We ran DFT (r2SCAN) on Co4NiS8 (F-43m) and found that its ⟨V_Bader⟩(Ni) is 12.5 Å^3, its ⟨V_Bader⟩(Co) is 8.9 Å^3 and its ⟨V_Bader⟩(S) is 19.2 Å^3. We ran DFT (r2SCAN) on CeClF4Na (C2/m) and found that its ⟨V_Bader⟩(Na) is 9.1 Å^3, its ⟨V_Bader⟩(Ce) is 15.4 Å^3, its ⟨V_Bader⟩(Cl) is 31.6 Å^3 and its ⟨V_Bader⟩(F) is 16.4 Å^3. We ran DFT (r2SCAN) on L12 InZr3 and found that its ⟨V_Bader⟩(Zr) is 20.2 Å^3 and its ⟨V_Bader⟩(In) is 28.6 Å^3. When HgPd6Th (P4/mmm) is calculated with DFT (r2SCAN), the ⟨V_Bader⟩(Th) is 18.3 Å^3, the ⟨V_Bader⟩(Pd) is 17.0 Å^3 and the ⟨V_Bader⟩(Hg) is 18.2 Å^3. When Ga2In2Sr (I4/mmm) is calculated with DFT (r2SCAN), the ⟨V_Bader⟩(Sr) is 21.0 Å^3, the ⟨V_Bader⟩(In) is 26.8 Å^3 and the ⟨V_Bader⟩(Ga) is 24.4 Å^3. When TbFe4Al8 (I4/mmm) is calculated with DFT (r2SCAN), the ⟨V_Bader⟩(Tb) is 16.5 Å^3, the ⟨V_Bader⟩(Fe) is 20.0 Å^3 and the ⟨V_Bader⟩(Al) is 11.7 Å^3. When KAcPdO3 (C2/m) is calculated with DFT (r2SCAN), the ⟨V_Bader⟩(K) is 19.0 Å^3, the ⟨V_Bader⟩(Pd) is 17.8 Å^3, the ⟨V_Bader⟩(Ac) is 21.4 Å^3 and the ⟨V_Bader⟩(O) is 14.3 Å^3. When Al4InLa2Pt3 (P-4m2) is calculated with DFT (r2SCAN), the ⟨V_Bader⟩(La) is 21.8 Å^3, the ⟨V_Bader⟩(Pt) is 33.2 Å^3, the ⟨V_Bader⟩(In) is 24.6 Å^3 and the ⟨V_Bader⟩(Al) is 9.0 Å^3. When VSb3(PO4)4 (Pm) is calculated with r2SCAN+U, the ⟨V_Bader⟩(V) is 9.4 Å^3, the ⟨V_Bader⟩(Sb) is 17.5 Å^3, the ⟨V_Bader⟩(P) is 2.8 Å^3 and the ⟨V_Bader⟩(O) is 15.5 Å^3. When RhTi5 (Cmmm) is calculated with DFT (r2SCAN), the ⟨V_Bader⟩(Ti) is 14.6 Å^3 and the ⟨V_Bader⟩(Rh) is 24.6 Å^3. When Cu2IrNa3O6 (C2/m) is calculated with r2SCAN+U, the ⟨V_Bader⟩(Na) is 7.6 Å^3, the ⟨V_Bader⟩(Cu) is 9.7 Å^3, the ⟨V_Bader⟩(Ir) is 11.6 Å^3 and the ⟨V_Bader⟩(O) is 12.8 Å^3. We ran r2SCAN+rVV10 on C7H4BrNO3 (P21/c) and found that its ⟨V_Bader⟩(C) is 9.9 Å^3, its ⟨V_Bader⟩(H) is 5.6 Å^3, its ⟨V_Bader⟩(O) is 16.6 Å^3, its ⟨V_Bader⟩(N) is 7.3 Å^3 and its ⟨V_Bader⟩(Br) is 31.7 Å^3. We ran r2SCAN+rVV10 on C18H17N3O (P21) and found that its ⟨V_Bader⟩(C) is 10.0 Å^3, its ⟨V_Bader⟩(H) is 6.3 Å^3, its ⟨V_Bader⟩(O) is 16.8 Å^3 and its ⟨V_Bader⟩(N) is 14.5 Å^3. When Ba2Bi3F2Sr4 (I4/mmm) is calculated with r2SCAN+rVV10, the ⟨V_Bader⟩(Ba) is 33.7 Å^3, the ⟨V_Bader⟩(Sr) is 20.5 Å^3, the ⟨V_Bader⟩(Bi) is 59.9 Å^3 and the ⟨V_Bader⟩(F) is 16.7 Å^3. When CaNbPd6 (P4/mmm) is calculated with DFT (r2SCAN), the ⟨V_Bader⟩(Ca) is 11.4 Å^3, the ⟨V_Bader⟩(Nb) is 12.7 Å^3 and the ⟨V_Bader⟩(Pd) is 17.5 Å^3. When ScPd7P2 (I4/mmm) is calculated with DFT (r2SCAN), the ⟨V_Bader⟩(Sc) is 10.0 Å^3, the ⟨V_Bader⟩(Pd) is 16.8 Å^3 and the ⟨V_Bader⟩(P) is 12.9 Å^3. When Mn3In4Cl10 (I4/mmm) is calculated with r2SCAN+U+rVV10, the ⟨V_Bader⟩(Mn) is 10.7 Å^3, the ⟨V_Bader⟩(In) is 30.6 Å^3 and the ⟨V_Bader⟩(Cl) is 28.5 Å^3. We ran r2SCAN+rVV10 on PbCPH6Br3 (Pm) and found that its ⟨V_Bader⟩(Pb) is 25.1 Å^3, its ⟨V_Bader⟩(C) is 13.9 Å^3, its ⟨V_Bader⟩(P) is 8.6 Å^3, its ⟨V_Bader⟩(H) is 7.7 Å^3 and its ⟨V_Bader⟩(Br) is 39.7 Å^3. We ran DFT (r2SCAN) on NaO6Si2Y (P21/c) and found that its ⟨V_Bader⟩(Na) is 9.3 Å^3, its ⟨V_Bader⟩(Y) is 12.4 Å^3, its ⟨V_Bader⟩(Si) is 2.8 Å^3 and its ⟨V_Bader⟩(O) is 17.6 Å^3. We ran r2SCAN+rVV10 on CaCdCl5Rb (C2/c) and found that its ⟨V_Bader⟩(Rb) is 28.9 Å^3, its ⟨V_Bader⟩(Ca) is 13.1 Å^3, its ⟨V_Bader⟩(Cd) is 20.2 Å^3 and its ⟨V_Bader⟩(Cl) is 35.9 Å^3. We ran r2SCAN+rVV10 on CsPuSe3Zn (Cmcm) and found that its ⟨V_Bader⟩(Cs) is 38.0 Å^3, its ⟨V_Bader⟩(Zn) is 14.5 Å^3, its ⟨V_Bader⟩(Pu) is 21.2 Å^3 and its ⟨V_Bader⟩(Se) is 36.9 Å^3. We ran r2SCAN+rVV10 on Ga2MgTe4 (R-3m) and found that its ⟨V_Bader⟩(Mg) is 6.3 Å^3, its ⟨V_Bader⟩(Ga) is 18.6 Å^3 and its ⟨V_Bader⟩(Te) is 42.9 Å^3. When MgIn4 (C2) is calculated with DFT (r2SCAN), the ⟨V_Bader⟩(Mg) is 8.1 Å^3 and the ⟨V_Bader⟩(In) is 30.4 Å^3. When K4Nb3O12U (Im-3m) is calculated with r2SCAN+U, the ⟨V_Bader⟩(K) is 16.3 Å^3, the ⟨V_Bader⟩(U) is 14.6 Å^3, the ⟨V_Bader⟩(Nb) is 9.1 Å^3 and the ⟨V_Bader⟩(O) is 13.7 Å^3.